According to optB86b-vdW, YSeH in P-6m2 (+0.8% uniaxial strain along [11-20]) has an average volume per atom of 16.5 Å³ per atom.